First-principles data

crystal; system; method; remark; result
bare TiN(100); "Mo(CO)6 adsorbed on a full inhibitor layer of 2,2,6,6-tetramethyl-3,5-heptanedione (enol) (bound by Hthd → C11H19O2* + ½ H2; 1.7 per nm²), less one molecule per cell,, 1.78 nm² cell, gas at 10 Pa"; transition-state theory on rev-vdW-DF2//r2SCAN+rVV10; "not checked against measurements; its electronic state is in doubt; with estimated vibrations"; log10 of the fractional coverage of physisorbed or chemisorbed intact molecules in equilibrium with the gas at 250 °C, not counting reactions -4.4
bare amorphous HfO₂ substrate; reaction Ru(tmm)(CO)3 → Ru(tmm)(CO)2* + CO (Ru(tmm)(CO)3 = tricarbonyl(trimethylenemethane)ruthenium), lateral cell area: 1.19 nm²; rev-vdW-DF2//r2SCAN+rVV10; "r2SCAN+rVV10 missed its lab check on barriers; one patch of a glass that a learned potential made; the adsorbed molecule has a nearly broken bond"; E_a from the adsorbed state 1.26 eV
amorphous SiO₂ surface with an OH density of 4.1 nm⁻²; "reaction O-[C3H9Si]* + Cu(dmap)2 → O-Cu(dmap)* + [C3H9Si]dmap (Cu(dmap)2 = bis(1-dimethylamino-2-propoxo)copper) at a full inhibitor layer of (dimethylamino)trimethylsilane (bound by SiMe3(NMe2) + H* → SiC3H9* + C2H7N; 2.8 per nm²), lateral cell area: 1.45 nm²"; r2SCAN+rVV10; "not checked against measurements; an unconfirmed saddle; crowded by its periodic images; one patch of a glass that a learned potential made; the slab has a lower form"; E_a from the adsorbed state 2.37 eV
bare Ru(0001); "reaction HfCp(NMe2)3 → Hf(C5H5)(NMe2)2* + NMe2* (HfCp(NMe2)3 = (cyclopentadienyl)tris(dimethylamido)hafnium) at a full inhibitor layer of 1-octanethiol (bound by OctSH → C8H17S* + ½ H2; 5.7 per nm²), 1.57 nm² cell, gas at 10 Pa"; transition-state theory on r2SCAN+rVV10; "not checked against measurements; a structure isn't fully relaxed; a surface atom is drawn up, over an unknown barrier; from a constrained structure, not a true saddle; the final products' energy is unknown; the inhibitors move aside, over an unknown barrier; with estimated vibrations"; "base-10 logarithm of the per-site net rate in s⁻¹ at 150 °C, assuming no competing reactions -99.8; base-10 logarithm of the per-site net rate in s⁻¹ at 250 °C, assuming no competing reactions -82.0; base-10 logarithm of the per-site net rate in s⁻¹ at 350 °C, assuming no competing reactions -70.0"